Calculated properties

| Crystal | Symmetry | Theory | Calculated band gap [eV] |
|---|---|---|---|
| Li<sub>4</sub>CaSe<sub>2</sub>I<sub>2</sub> | P4/mmm | HSE06@PBE | 3.60 |
| LiZn<sub>3</sub>SbO<sub>6</sub> | R-3c | HSE06@PBE | 3.16 |
| InAlTe3 | P63/mmc | DFT-LDA | 0.00 |
| HfSi4C5 | R3m | rev-vdW-DF2 | 1.26 |